## GaTi [R-3m]
revPBE results
DOS within ~0.4 eV of EF: 1.150 states/eV per atom

## CTa [P63mc, No. 186]
r2SCAN meta-GGA results
DOS within ~0.4 eV of EF: 0.339 states/eV per atom

## P2Zr [Pnma, No. 62]
DFT (PBEsol) results
DOS within ~0.4 eV of EF: 0.187 states/eV per atom

## Ag3Li [P63/mmc, No. 194]
DFT (PBEsol) results
DOS within ~0.4 eV of EF: 0.294 states/eV per atom

## HfS2Se2W [P3m1, No. 156], neutral Se vacancy defect (next to 3 Hf), 24-atom cell
rVV10 results
DOS within ~0.4 eV of EF: 0.237 states/eV per atom

## Al9NbTi2 [C2/m, No. 12], neutral Al vacancy defect (site 5 of 5), 36-atom cell
DFT (PBEsol) results
DOS within ~0.4 eV of EF: 0.460 states/eV per atom

## PbTa3 [Pm-3n, No. 223]
r2SCAN meta-GGA results
remark: doubtful
DOS within ~0.4 eV of EF: 0.812 states/eV per atom

## CGe2Si3 [Cm, No. 8]
DFT (PBE) results
DOS within ~0.4 eV of EF: 0.082 states/eV per atom

## SrLaCuO4 [I4mm], N substituting for O (next to 1 Cu and 1 La), 5% N
DFT (PBEsol) results
DOS within ~0.4 eV of EF: 0.298 states/eV per atom

## α-CTa2 [P-3m1, No. 164], B incorporated on the C sublattice, 1 in 9
DFT (PBE) results
remark: doubtful: the average over energy may be far from the value at the Fermi level itself, and can even change the other way
DOS within ~0.4 eV of EF: 0.301 states/eV per atom

## CoNi2Si6 [Immm, No. 71], neutral antisite Co on the Ni sublattice, 36-atom cell
DFT (PBEsol) results
DOS within ~0.4 eV of EF: 0.171 states/eV per atom

## C4Nb3Zr [R-3m, No. 166], O incorporated on the C sublattice (next to 6 Nb), 1 in 16
DFT (PBEsol) results
DOS within ~0.4 eV of EF: 0.302 states/eV per atom